compound	space group	theory	result	experimental value
double perovskite Ba$_{2}$LuNbO$_{6}$	-	DFT-r2SCAN	electronic part of the relative permittivity (ε$_{el}$) 4.54; minimum optical phonon frequency at q = 0 -28 cm⁻¹; highest Γ-point phonon frequency including LO–TO splitting 805 cm⁻¹	-
CaBr$_{2}$	C2/c	DFT-r2SCAN	electronic part of the relative permittivity (ε$_{el}$) 2.81; minimum optical phonon frequency at q = 0 29 cm⁻¹; highest Γ-point phonon frequency including LO–TO splitting 250 cm⁻¹	-
L-SbOF	-	DFT-r2SCAN	electronic part of the relative permittivity (ε$_{el}$) 3.86	-
BaTiO$_{3}$	P4$_{1}$	DFT-r2SCAN	electronic part of the relative permittivity (ε$_{el}$) 5.28; minimum optical phonon frequency at q = 0 77 cm⁻¹; highest Γ-point phonon frequency including LO–TO splitting 739 cm⁻¹	BaTiO3 (P4mm): electronic permittivity = 5.8 (square of refractive index)
YbZrF$_{6}$	Fm-3m	DFT-r2SCAN	electronic part of the relative permittivity (ε$_{el}$) 5.48; minimum optical phonon frequency at q = 0 18 cm⁻¹; highest Γ-point phonon frequency including LO–TO splitting 564 cm⁻¹	-
Cs$_{2}$NaMoF$_{6}$	Fm-3m	PBE+U	electronic part of the relative permittivity (ε$_{el}$) 2.36; minimum optical phonon frequency at q = 0 68 cm⁻¹; highest Γ-point phonon frequency including LO–TO splitting 475 cm⁻¹	-
ZrSnF6	R-3	r2SCAN+U	electronic part of the relative permittivity (ε$_{el}$) 2.37; minimum optical phonon frequency at q = 0 40 cm⁻¹; highest Γ-point phonon frequency including LO–TO splitting 599 cm⁻¹	-